formula, space group, system, theory, remark, result
one He atom on free-standing monolayer h-BN with a triangular 16-atom hole (ten B and six N) whose 12 rim atoms are replaced by O, -, "at the physisorption energy minimum on the upper face of the relaxed, face-asymmetric defect", HSE06-D3(BJ) on r2SCAN+rVV10 geometries, -, calculated E_gap(Γ) for a sheet supercell of 112 atoms 6.05 eV
uncovered (0001) face of ruthenium, -, "band of the symmetric Ru-O stretch of O bonded to three Ru (the lower in wavenumber of 2 such; one mode per cell) at the reacting site after the step RuO4 → RuO3* + O*, computational cell 1.0 nm² in area", rev-vdW-DF2, not checked against measurements; the product may have lower forms, IR intensity per cell with the field normal to the surface 1.5 km/mol
amorphous In-Ga-Zn oxide (In:Ga:Zn = 2:1:3), -, "O atom (bonded to 3 In; to 3 In and 1 Zn without the defect; 2.45 Å from the defect) at an O vacancy (charge +2; the missing O was bonded to 3 In and 1 Zn; nearest metals In at 2.1 Å, In at 2.4 Å, In at 2.7 Å, Zn at 2.8 Å and Zn at 3.4 Å)", r2SCAN, "not checked against measurements; a learned potential made the glass; includes a lasting rearrangement of the glass; without the cell's charged background, about 0.2 eV higher per unit of positive charge; with the core hole its sign may differ", initial-state O 1s core-level binding energy shift relative to the O average in the defect-free film -0.33 eV; initial-state O 1s core-level shift (CLS) from the same atom's binding energy in the pristine structure -0.05 eV
the gas-phase protolysis Ti(CH3O)2I2 + CH3OH → Ti(CH3O)3I + HI, -, -, ωB97X-D3(BJ), -, change in entropy from reactants to products at 298 K and 1 bar -17.5 J/(mol K); ZPE correction to ΔH_rxn -13.1 kJ mol⁻¹
fluorite CoSi2 Σ5 (310)[001] symmetric tilt grain boundary with Mn replacing Co, -, GB solute coverage = 1.12 atoms nm⁻², RPBE, not checked against measurements; a lower structure may exist, minimum E_seg with respect to an equivalent bulk CoSi2 site (negative if bound) -1.06 eV
Mo2N, No. 141, Pt at the N position, r2SCAN, -, partial charge on platinum from Bader analysis -1.30 e; μ(Pt) 0 μ_B; trace of the relaxation volume tensor 19.3 Å³; shortest Pt-Mo interatomic distance 2.34 Å; shortest Pt-N interatomic distance 2.84 Å
reaction Co(tmeda)Cl2* → Co(tmeda)Cl* + Cl* on Co/Si-terminated CoSi(100) precovered with 14.1 Si per nm², -, "1.56 nm² cell, tmeda: tetramethylethylenediamine", rev-vdW-DF2, this method missed its lab check on clean surfaces' barriers; the surface itself rearranges; the clean surface was searched harder than the layer; it binds differently on the clean surface, "TS energy shift, covered minus clean surface, gas-referenced 1.42 eV"
the reaction AlI3* → AlI2* + I* on Al-terminated γ-TiAl(110) precovered with 3.7 CH3CH(CH3)O per nm², -, 1.37 nm² cell, rev-vdW-DF2, "this method missed its lab check on clean surfaces' barriers; the surface itself rearranges; the layer rearranges into a higher form than its reference, and a lower one may exist; it may split as it lands; the saddle has no imaginary mode on a rigid slab; the search may have missed a lower arrangement of the layer; the barrier may be too low, as DFT didn't follow the whole path; an earlier saddle may be higher", energy barrier for the surface reaction from the adsorbed initial state 0.24 eV